Crystal & Symmetry & Method & Formation enthalpy [eV per atom] & observed \\
\hline
LiCl & No. 136 & HSE06 hybrid DFT & -1.96 & LiCl (cubic, Fm-3m): formation enthalpy = -408.8 kJ/mol (298 K) \\